Within MACE-MPA-0 (machine-learned potential), Fe3Ir4 (I4/mmm) is found to have a shear modulus (Hill average) of 114.9 GPa, a Young's modulus (Hill average) of 293.5 GPa, an elastic constant C11 of 463.2 GPa, an elastic constant C12 of 76.82 GPa, an elastic constant C13 of 183.5 GPa and an elastic constant C33 of 226.2 GPa.
Within DFT-PBEsol, Pb2ZrO6 (P-3m1) is found to have a shear modulus (Hill average) of 60.79 GPa, a Young's modulus (Hill average) of 161.4 GPa, an elastic constant C11 of 286.1 GPa, an elastic constant C12 of 118.7 GPa and an elastic constant C13 of 141.9 GPa.
Within MACE-MPA-0 (machine-learned potential), NbLa2LiO6 (R3, No. 146) is found to have a shear modulus (Hill average) of 41.02 GPa, a Young's modulus (Hill average) of 99.72 GPa, an elastic constant C11 of 162.4 GPa, an elastic constant C12 of 68.22 GPa, an elastic constant C13 of 22.03 GPa and an elastic constant C33 of 60.18 GPa.
Cd2SnSTe2 (P-3m1, No. 164) was studied in PET-OMat-S (machine-learned potential), where its shear modulus (Hill average) equals 18.85 GPa, its Young's modulus (Hill average) equals 50.11 GPa, its elastic constant C11 equals 71.97 GPa, its elastic constant C12 equals 37.05 GPa, its elastic constant C13 equals 37.42 GPa and its elastic constant C33 equals 73.40 GPa.